Computed values

| crystal | symmetry | case | functional | remark | volume [Å³/atom] |
|---|---|---|---|---|---|
| Fe3CoPtNi7 | Pmmm | - | DFT-PBEsol | - | 11 |
| cubic Cs$_2$SiH$_6$ | Fm-3m | +2% [001] uniaxial strain | PET-OMAD-S (machine-learned potential) | - | 16 |
| cubic Sr$_2$MnTaO$_6$ | Fm-3m | - | DFT-PBEsol | doubtful | 12 |
| B20 cobalt monosilicide | - | under biaxial strain of -1.5% in the (110) plane | MACE-MPA-0 (machine-learned potential) | - | 11 |